Computed values

We ran GGA-PBEsol on CdSiSb₂(110) (space group I4̄2d) (9.0-Å-thick slab) and found that its electron affinity is 4.44 eV.
When the I(Br) defect in a sheet of YFBr₂ (1-in-18 replacement) is calculated with DFT-LDA, the electron affinity is 4.00 eV.
When Y₂PdGe(010) (space group Amm2) (3.9-Å-thick slab) is calculated with HSE12, the electron affinity is 1.81 eV.
When GaAl₄N₅(100) (space group I4̄) (13.9-Å-thick slab) is calculated with TASK, the electron affinity is 3.80 eV.
We ran r²SCAN on YbCuSb(112̄0) (space group P6₃mc) (4.5-Å-thick slab) (remark: 4f levels left out) and found that its electron affinity is 3.09 eV.
When the (010) surface of MgInBr3 (space group Pnma) (5.9 Å film) is calculated with HSE, the electron affinity is 2.60 eV.
When a free-standing 2D crystal of RhSbSe₄ (space group C2/m) (2-layer slab) is calculated with HISS+SOC, the electron affinity is 5.05 eV.
When the (11-20) surface of Ga3Al2P4Sb (space group R3m) (7.9 Å film) is calculated with HISS, the electron affinity is 3.98 eV.
When the (11-20) surface of CsGeBiBr6 (space group P312) (7.3 Å film) is calculated with WC, the electron affinity is 3.78 eV.
When KCd₂Zn₂As₃(112̄0) (space group R3̄m) (6.3-Å-thick slab) is calculated with HSE, the electron affinity is 3.53 eV.
We ran revTPSS on PbSO₃(010) (space group P2₁/m) (10.6-Å-thick slab) and found that its electron affinity is 2.84 eV.
We ran vdW-DF on YCuSTe(100) (space group P2₁/c) (12.4-Å-thick slab) and found that its electron affinity is 3.48 eV.
We ran r2SCAN+rVV10 on a free-standing 2D crystal of Sn₂Te₃ (space group Pnma) (number of layers: 1) and found that its electron affinity is 4.95 eV.
We ran rVV10 on a free-standing 2D crystal of IrSnS₄ (space group P2/m) (2-layer slab) and found that its electron affinity is 5.53 eV.
We ran GGA-PBEsol on Pb₄S₃Se(001) (space group P2₁/m) (11.9-Å-thick slab) and found that its electron affinity is 3.45 eV.
When KAgC₂(110) (space group P4/mmm) (9.0-Å-thick slab) is calculated with GGA-PBEsol, the electron affinity is 2.84 eV.
We ran r2SCAN+rVV10 on a sheet of Mo2Se3Te (space group Pm) (1 layer) (remark: doubtful) and found that its electron affinity is 5.29 eV.
We ran rev-vdW-DF2 on a (101̄0) thin film of BaO (approximately 8 Å thick, with Ca on the outermost Ba sites) and found that its electron affinity is 2.44 eV.
When the Br(I) defect in a sheet of La₂GeI₂ (1-in-14 replacement) is calculated with GGA-PBEsol (remark: doubtful: the result may have an error that comes from the set-up or the analysis), the electron affinity is 4.50 eV.
We ran r²SCAN on BaAg₂VS₄(010) (space group I222) (7.0-Å-thick slab) and found that its electron affinity is 4.57 eV.
When ilmenite-type MgGeO₃(101̄1) (space group R3̄) (8.2-Å-thick slab) is calculated with GGA-PBEsol, the electron affinity is 3.50 eV.
We ran GGA-PBEsol on Pb₄SnSSe₄(100) (space group C2/m) (12.3-Å-thick slab) and found that its electron affinity is 4.02 eV.
When a free-standing 2D crystal of Sn₃S₄Se₂ (space group C2/m) (2-layer slab) is calculated with DFT-LDA, the electron affinity is 5.47 eV.
We ran GGA-PBEsol on AlTiTaO₆(100) (space group P4₂nm) (9.2-Å-thick slab) and found that its electron affinity is 5.43 eV.